## LuCo3Be2 (space group P6/mmm)
r2SCAN results
plasma frequency anisotropy ω_p,mid/ω_p,max along the principal axes: 0.55
solar absorptance of a flat surface: 35 %
visible light transmission (VLT) at 10 nm film thickness: 24 %
quasi-static Q_LSPR (−ε_1/ε_2) at 633 nm: 0.37
power reflection coefficient at 633 nm: 64 %
reflectance difference between polarizations at 633 nm: 7 points